Calculated properties

ωB97M-V/C-PCM//B3LYP-D4 run on rupture of the Si–H bond in Si(OH)2F-H on reaction with F⁻ in aqueous medium, 3 further explicit waters, etchant at 1 mol/L, an alternative to the lowest path found, associative path (remark: this method missed its lab check) finished: Gibbs energy of activation at 25 °C taken as the largest increase from the reactants or any preceding minimum = 85.0 kJ/mol
optB88-vdW//rev-vdW-DF2 run on surface reaction CHNH2_ads → CHNH_ads + H_ads on NiSi(111), Ni/Si termination (remark: not checked against measurements) finished: ΔE_r (each adsorbed species calculated separately) = -0.38 eV
DFT (r2SCAN) run on non-crystalline InGaZnO4 formed by cooling at 270 kelvin per picosecond, O atom (bonded to 1 In, 1 Ga and 2 Zn at 1.87 to 2.16 Å), defect-free, quenched sample 1 (remark: such values missed their lab check; a learned potential made the glass; the sign means little, as η is near 1) finished: ¹⁷O quadrupole coupling C_Q (eQV_zz/h) = 3.32 MHz, asymmetry η_Q of the quadrupole coupling tensor = 0.90
RPBE//rev-vdW-DF2 run on reaction NbBr5(g) + Si2Cl6(g) + 11/2 H2(g) → NbSi2(s) + 5 HBr(g) + 6 HCl(g) (remark: this method missed its lab check, putting depositions too far uphill) finished: reaction energy from total electronic energies = 5.84 eV, ΔG at 200 °C with each gas at 1 bar = 3.24 eV, ΔG at 300 °C with each gas at 1 bar = 2.72 eV, ΔG at 400 °C with each gas at 1 bar = 2.21 eV
r²SCAN+rVV10 run on polar orthorhombic (Pca21) HfO2, (111) film at +3% biaxial strain, uniform polarization reversal with the polar and spacer layers swapping roles (remark: not checked against measurements) finished: ferroelectric switching barrier = 44.8 meV per formula unit, c-axis spontaneous polarization, half the polarization change on switching = 44.3 μC cm⁻², out-of-plane component of the spontaneous polarization (P_s) = 25.0 μC cm⁻²
HSE06 on r²SCAN+rVV10 geometries run on polar orthorhombic (Pca21) Hf0.5Zr0.5O2 with Ga on 6.25% of the cation sites and compensating vacancies on 1.56% of the O sites, (111) film at 0% biaxial strain, one quasi-random Hf15Zr15Ga2O63 cell, lowest unconstrained path found for polarization reversal in 32 formula units finished: calculated band-gap energy (at the transition state) = 5.19 eV
scalar-relativistic Hartree-Fock run on pair of neutral Ca and As atoms in vacuum, lowest electronic state found, spin-unrestricted (remark: unlike r2SCAN's) finished: net unpaired electron count at an internuclear distance of 2.2 Å = 3
DFT (LDA) run on wurtzite Al0.83Sc0.17N with Gd on 4.17% of the cation sites, stress-free, one quasi-random Al38Sc8Gd2N48 cell, single domain (remark: not checked against measurements) finished: 33 component of the piezoelectric stress tensor e = 2.11 C/m², 31 component of the piezoelectric stress tensor e = -0.73 C/m², 15 component of the piezoelectric stress tensor e = -0.35 C/m², clamped-film piezoelectric coefficient e31,f = -1.79 C/m²
PBE0-D3(BJ) on r²SCAN+rVV10 geometries run on fluorine-doped silicate glass (SiOF) with 7 at% F (Si36F8O68 supercell), reaction Si-O + NH3 → Si-NH2 + H-O of one molecule with one Si-O bond, at one 1.63 Å bond picked for a low transition state and for a low product, with the attacked Si bonded to 4 O, and the leaving O to 2 Si at an angle of 123° to the bond (remark: barely checked against measurements; the glass is a bond-switching model; other bonds change too; probably about 0.2 eV too low, to judge by coupled cluster on molecules; includes the molecule's move from another atom, where it may react more easily) finished: activation energy relative to the molecule's lowest-energy state next to the bond = 0.81 eV
PBEsol + Boltzmann transport run on C15 Al2Sc (remark: the same calculation in r2SCAN missed its lab check) finished: intrinsic (phonon-limited) resistivity ρ at 295 K = 18.4 μΩ·cm, intrinsic (phonon-limited) resistivity ρ at 373 K = 24.1 μΩ·cm, intrinsic (phonon-limited) resistivity ρ at 673 K = 44.1 μΩ·cm
optB88-vdW//rev-vdW-DF2 run on reaction Ru(C2H5)Cp(CO)2* + O* → Ru(C2H5)(CO)2* + cyclo[CH(O)CHCHCHCH]* on Ru(0001) (remark: this method puts whole depositions too far uphill) finished: ΔE_r (each adsorbed species calculated separately) = 0.23 eV
HSE06 on r²SCAN geometries run on amorphous Ga2O3, Ga atom (bonded to 5 O; 3.70 Å from the defect) at an O vacancy holding one H (charge +1; as H on metal; the missing O was bonded to 3 Ga; nearest metals Ga at 1.7 Å, Ga at 2.0 Å, Ga at 2.0 Å, Ga at 2.9 Å and Ga at 3.1 Å) (remark: such values missed their lab check; a learned potential made the glass; the sign means little, as η is near 1) finished: ⁷¹Ga quadrupole coupling constant (C_Q) = -16.9 MHz